DFT results

## Al4Ga4SeSTe10 (P1)
GGA-PBEsol results
Al2Ga2STe5–Al2Ga2SeTe5 mixing energy (Cm endmembers as reference): -0.325 meV/atom

## InAl9Sb10 (P1), Ti substituting for Al (site 9 of 9), 1 in 18
rVV10 results
remark: doubtful: it includes the strain energy of another functional's geometry
substitutional energy: 1.10 eV

## (100)-oriented CeNi2P2 surface (I4/mmm), 7.8 Å film
r²SCAN results
density of electronic states g(E) within roughly 0.2 eV on either side of the Fermi level: 0.712 states/eV per atom
spin polarization around the Fermi energy: 15.80 %
largest atomic spin magnetic moment: 0.960 μB

## AgC4N3 (Cm), magnesium atom occupying a silver lattice site, 1 in 4
rev-vdW-DF2 results
remark: doubtful: it relaxed to a cell whose proportions differ from the given one's by over 8%
net μ_spin per cell: 0.332 μB
largest atomic spin magnetic moment: 0.039 μB

## Au4AgCu2Sn5 (P3m1), zinc atom occupying a gold lattice site (site 2 of 4), 1 in 12
GGA-PBEsol results
substitutional energy: 0.47 eV

## SrAl2Te4 (P4/nbm), Pb substituting for Al (site 2 of 2), 1 in 8
vdW-DF results
remark: doubtful: it includes the strain energy of another functional's geometry
substitutional energy: 1.60 eV

## Na3VBr6 (C2)
r²SCAN results
remark: doubtful
calculated bandgap energy: 0.82 eV

## Ti2Al (I4/mmm), neutral interstitial hydrogen, 27-atom cell
HSE results
density of electronic states g(E) within roughly 0.4 eV on either side of the Fermi level: 0.555 states/eV per atom